## oxygen vacancy in a stack of a-Al$_2$O$_3$ between two TiN(001) electrodes, site coordinated to 2 Al and 1 Ti, 2.0 Å from the electrode's surface plane at interface 2, 8.6×10¹³ cm⁻²
LAK results
remark: one site in one model; not checked against measurements
scavenging energy to move this site's O into the electrode (negative if favourable) (on an inner site of the electrode's N, which is pushed towards the interface or into it): 5.63 eV